{"compound": "WMo2S3Se3", "space_group": "#156", "system": "neutral V_Se (site 2 of 3), relative to the pure elements, supercell of 36 atoms", "method": "vdW-DF3-opt1", "defect formation energy [eV]": 2.77}
{"compound": "LaFeRuGe2", "space_group": "I-4m2", "system": "neutral Ru vacancy, 25-atom cell, from the pure elements", "method": "DFT-PBEsol", "remark": "doubtful: the cells may be in different spin or electronic states, so their differences needn't come from the stated change", "defect formation energy [eV]": 0.82}
{"compound": "CrPd12Bi3", "space_group": "P4/mmm", "system": "neutral Pd vacancy (site 1 of 5), 32-atom cell, from the pure elements", "method": "r²SCAN+rVV10", "remark": "doubtful: it includes the strain energy of another functional's geometry", "defect formation energy [eV]": 1.96}
{"compound": "BaPd2Al", "space_group": "#166", "system": "neutral V_Ba, relative to the pure elements, supercell of 52 atoms", "method": "DFT-PBEsol", "defect formation energy [eV]": 3.10}
{"compound": "Ti2Mo2N3", "space_group": "#139", "system": "neutral V_N (next to 2 Mo and 4 Ti), relative to the pure elements, supercell of 35 atoms", "method": "SevenNet-l3i5 (machine-learned potential)", "defect formation energy [eV]": 1.58}
{"compound": "Rh4ZnGe2", "space_group": "#123", "system": "neutral V_Zn, relative to the pure elements, supercell of 28 atoms", "method": "DFT-PBEsol", "defect formation energy [eV]": 1.40}
{"compound": "Co4PdSe8", "space_group": "#119", "system": "neutral Se_Co, relative to the pure elements, supercell of 26 atoms", "method": "DFT-PBEsol", "defect formation energy [eV]": 1.85}
{"compound": "IrCo3Si2", "space_group": "#26", "system": "neutral O_i, relative to the pure elements, supercell of 24 atoms", "method": "DFT (LDA)", "remark": "doubtful: it includes the strain energy of another functional's geometry", "defect formation energy [eV]": 1.13}
{"compound": "Sn2Si5CGe6", "space_group": "#1", "system": "neutral Si_i, relative to the pure elements, supercell of 28 atoms", "method": "DFT-r2SCAN", "remark": "doubtful: it includes the strain energy of another functional's geometry", "defect formation energy [eV]": 0.66}
{"compound": "Cd4SnSe5", "space_group": "#12", "system": "neutral V_Se (site 3 of 3), relative to the pure elements, supercell of 30 atoms", "method": "DFT-HSE06", "remark": "doubtful: it includes the strain energy of another functional's geometry", "defect formation energy [eV]": 2.68}
{"compound": "ordered Hf0.25Zr0.5Ti0.25O2", "space_group": "#12", "system": "neutral V_O (next to 1 Hf, 1 Ti and 1 Zr), relative to the pure elements, supercell of 36 atoms", "method": "r²SCAN+rVV10", "defect formation energy [eV]": 6.78}
{"compound": "Mg3Y3Rh2Zn", "space_group": "P31m", "system": "neutral Mg vacancy, 27-atom cell, from the pure elements", "method": "DFT-PBEsol", "defect formation energy [eV]": 0.48}